Calculations on a two-dimensional (2D) nanosheet of BSe (two monolayers stacked with a 180° twist, selenium over hollow sites) with PET-MAD-S 1.6+D3(BJ) (machine-learned potential) yield a bilayer E_bind per unit area of 0.343 J m⁻².
Calculations on monoclinic CdMgNSc in P2/m, monoclinic (3/3 SL) with PET-MAD-S 1.6 (machine-learned potential) yield a volume per atom of 17.8 Å^3/atom.
Calculations on rutile O2Sn with HSE yield an a of 4.760 angstrom, a unit cell dimension c of 3.193 angstrom, a mass density of 6.920 g/cm^3, an average nearest-neighbor distance of 2.060 angstrom and an average distance d_avg from Sn to the 6 nearest atoms of 2.062 angstrom. In the lab, O2Sn (P42/mnm) shows a = 4.742, c = 3.189 Å (tetragonal, powder, XRD Rietveld refinement) and a density of 6.99 g/cm³ (cassiterite, pure material).
Calculations on Ag3Au3Sn2 in Pmn21 (2 + 2 superlattice) with r²SCAN (remark: doubtful) yield a DOS near E_F (about ±0.4 eV) of 0.264 states/eV per atom.
Calculations on orthorhombic CaGeNiPdSi in Pma2, orthorhombic (2/2 SL) with optB86b-vdW yield a DOS near E_F (about ±0.4 eV) of 0.515 states/eV per atom.
Calculations on hexagonal B2Co3Sc in P6/mmm, hexagonal with r²SCAN yield an enthalpy of formation of -0.47 eV atom⁻¹.
Calculations on monoclinic ordered RbAlAs0.5P0.5 in P2/m, monoclinic (1/1 SL) with r²SCAN yield an average electron effective mass of 0.44 mₑ.
Calculations on Zr2SnPt in C2/m (2 + 2 superlattice) with r²SCAN (remark: doubtful: it includes the strain energy of another functional's geometry) yield an enthalpy of formation of -0.82 eV atom⁻¹.